Simulation summary

At the DFT (PBEsol) level, cubic NiRhMnGe in F-43m shows a length of lattice vector a of 5.890 Å, a theoretical density of 9.399 g/cm3 and a nearest-neighbor distance averaged over all atoms of 2.551 Å.